DFT results

Compound  Functional  Result
trigonal SiO$_{2}$ (10-11) with a hexagonal AcBr$_{3}$ (11-20) overlayer, lattice match 2  r²SCAN+rVV10 with HSE06 band edges  band offset VBM(AcBr$_{3}$) − VBM(SiO$_{2}$) 1.51 eV; band offset CBM(AcBr$_{3}$) − CBM(SiO$_{2}$) -1.43 eV
cubic SiC$_{2}$N$_{4}$ (100) with an orthorhombic PtO$_{2}$ (100) overlayer, lattice match 2  r²SCAN+rVV10 with HSE06 band edges  band offset VBM(PtO$_{2}$) − VBM(SiC$_{2}$N$_{4}$) 0.0592 eV; band offset CBM(PtO$_{2}$) − CBM(SiC$_{2}$N$_{4}$) -3.39 eV
spinel ZnCr$_{2}$O$_{4}$ (100) with a cubic CoCr$_{2}$O$_{4}$ (100) overlayer  r²SCAN+rVV10 with HSE06 band edges  band offset VBM(CoCr$_{2}$O$_{4}$) − VBM(ZnCr$_{2}$O$_{4}$) 0.289 eV; band offset CBM(CoCr$_{2}$O$_{4}$) − CBM(ZnCr$_{2}$O$_{4}$) -0.113 eV
orthorhombic Sb$_{2}$Se$_{3}$ (100) with a tetragonal La$_{2}$O$_{2}$Te (101) overlayer  r²SCAN+rVV10 with HSE06 band edges  band offset VBM(La$_{2}$O$_{2}$Te) − VBM(Sb$_{2}$Se$_{3}$) 0.904 eV; band offset CBM(La$_{2}$O$_{2}$Te) − CBM(Sb$_{2}$Se$_{3}$) 2.18 eV
rhombohedral La$_{4}$Ti$_{3}$O$_{12}$ (10-14) with a cubic TlBr (100) overlayer  r²SCAN+rVV10 with HSE06 band edges  band offset VBM(TlBr) − VBM(La$_{4}$Ti$_{3}$O$_{12}$) 0.924 eV; band offset CBM(TlBr) − CBM(La$_{4}$Ti$_{3}$O$_{12}$) -1.72 eV
LiCoO₂(101̄4) (R3̄m)/Al₂O₃(100) (C2/m) heterojunction  r²SCAN+rVV10 with HSE06 band edges  band offset VBM(LiCoO$_{2}$) − VBM(Al$_{2}$O$_{3}$) 1.02 eV; band offset CBM(LiCoO$_{2}$) − CBM(Al$_{2}$O$_{3}$) -1.36 eV
Pmmn CrSBr(001) on P63/mmc MoSe2(0001)  r²SCAN+rVV10 with HSE06 band edges  band offset VBM(CrSBr) − VBM(MoSe$_{2}$) -1.31 eV; band offset CBM(CrSBr) − CBM(MoSe$_{2}$) -0.978 eV
hexagonal BN (0001) with a cubic LiCl (100) overlayer  r²SCAN+rVV10 with HSE06 band edges  band offset VBM(LiCl) − VBM(BN) -1.21 eV; band offset CBM(LiCl) − CBM(BN) 1.16 eV
tetragonal InGaAs$_{2}$ (001) [zincblende (100)] with a trigonal CaMg$_{2}$Bi$_{2}$ (0001) overlayer, lattice match 2  r²SCAN+rVV10 with HSE06 band edges  band offset VBM(CaMg$_{2}$Bi$_{2}$) − VBM(InGaAs$_{2}$) 0.397 eV; band offset CBM(CaMg$_{2}$Bi$_{2}$) − CBM(InGaAs$_{2}$) 0.408 eV
tetragonal ZrO$_{2}$ (100) with a zinc-blende ZnTe (110) overlayer  r²SCAN+rVV10 with HSE06 band edges  band offset VBM(ZnTe) − VBM(ZrO$_{2}$) 2.94 eV; band offset CBM(ZnTe) − CBM(ZrO$_{2}$) -0.715 eV
orthorhombic MoO$_{3}$ (100) with a monoclinic XeF$_{4}$ (10-2) overlayer  r²SCAN+rVV10 with HSE06 band edges  band offset VBM(XeF$_{4}$) − VBM(MoO$_{3}$) -0.327 eV; band offset CBM(XeF$_{4}$) − CBM(MoO$_{3}$) 1.12 eV
Pna21 BeSiN2(010) on P42/mnm MgSb2O6(101)  r²SCAN+rVV10 with HSE06 band edges  band offset VBM(BeSiN$_{2}$) − VBM(MgSb$_{2}$O$_{6}$) 0.524 eV; band offset CBM(BeSiN$_{2}$) − CBM(MgSb$_{2}$O$_{6}$) 3.75 eV
tetragonal SnO$_{2}$ (110) with a rhombohedral RbLuO$_{2}$ (10-11) overlayer  r²SCAN+rVV10 with HSE06 band edges  band offset VBM(RbLuO$_{2}$) − VBM(SnO$_{2}$) 2.22 eV; band offset CBM(RbLuO$_{2}$) − CBM(SnO$_{2}$) 4.53 eV
rhombohedral CaPtF$_{6}$ (01-12) with a trigonal BaZnO$_{2}$ (0001) overlayer  r²SCAN+rVV10 with HSE06 band edges  band offset VBM(BaZnO$_{2}$) − VBM(CaPtF$_{6}$) 2.30 eV; band offset CBM(BaZnO$_{2}$) − CBM(CaPtF$_{6}$) 1.64 eV
wurtzite-derived Zn$_{2}$PN$_{3}$ (100) with a wurtzite-derived Mg$_{2}$PN$_{3}$ (100) overlayer  r²SCAN+rVV10 with HSE06 band edges  band offset VBM(Mg$_{2}$PN$_{3}$) − VBM(Zn$_{2}$PN$_{3}$) -0.215 eV; band offset CBM(Mg$_{2}$PN$_{3}$) − CBM(Zn$_{2}$PN$_{3}$) 0.723 eV
cubic BaSnO$_{3}$ (100) with a cubic LiCl (100) overlayer  r²SCAN+rVV10 with HSE06 band edges  band offset VBM(LiCl) − VBM(BaSnO$_{3}$) -0.269 eV; band offset CBM(LiCl) − CBM(BaSnO$_{3}$) 5.04 eV
rhombohedral GeSb$_{2}$Te$_{4}$ (0001) with a cubic CdSe (111)A overlayer  r²SCAN+rVV10 with HSE06 band edges  band offset VBM(CdSe) − VBM(GeSb$_{2}$Te$_{4}$) -0.448 eV; band offset CBM(CdSe) − CBM(GeSb$_{2}$Te$_{4}$) 0.715 eV
tetragonal Ba$_{2}$ZrO$_{4}$ (001) with a tetragonal GeO$_{2}$ (100) overlayer  r²SCAN+rVV10 with HSE06 band edges  band offset VBM(GeO$_{2}$) − VBM(Ba$_{2}$ZrO$_{4}$) -2.86 eV; band offset CBM(GeO$_{2}$) − CBM(Ba$_{2}$ZrO$_{4}$) -3.72 eV
F-43m GaP(110) on F-43m SiGe(110)  r²SCAN+rVV10 with HSE06 band edges  band offset VBM(GaP) − VBM(SiGe) -0.822 eV; band offset CBM(GaP) − CBM(SiGe) 0.382 eV
cubic CaS (100) with a cubic AlP (110) overlayer  r²SCAN+rVV10 with HSE06 band edges  band offset VBM(AlP) − VBM(CaS) 0.361 eV; band offset CBM(AlP) − CBM(CaS) -0.769 eV
rhombohedral Ba$_{3}$Nb$_{2}$O$_{8}$ (01-12) with a cubic InP (110) overlayer  r²SCAN+rVV10 with HSE06 band edges  band offset VBM(InP) − VBM(Ba$_{3}$Nb$_{2}$O$_{8}$) 2.96 eV; band offset CBM(InP) − CBM(Ba$_{3}$Nb$_{2}$O$_{8}$) -1.85 eV
I-4 BAsO4(100) on Fm-3m Xe(100)  r²SCAN+rVV10 with HSE06 band edges  band offset VBM(BAsO$_{4}$) − VBM(Xe) -3.12 eV; band offset CBM(BAsO$_{4}$) − CBM(Xe) -3.35 eV
tetragonal Ba$_{2}$HfS$_{4}$ (001) with a cubic Ge (111) overlayer  r²SCAN+rVV10 with HSE06 band edges  band offset VBM(Ge) − VBM(Ba$_{2}$HfS$_{4}$) 2.13 eV; band offset CBM(Ge) − CBM(Ba$_{2}$HfS$_{4}$) 1.18 eV
α-SrBr$_{2}$ (110) with a rhombohedral KLaS$_{2}$ (0001) overlayer  r²SCAN+rVV10 with HSE06 band edges  band offset VBM(KLaS$_{2}$) − VBM(SrBr$_{2}$) 0.909 eV; band offset CBM(KLaS$_{2}$) − CBM(SrBr$_{2}$) -1.15 eV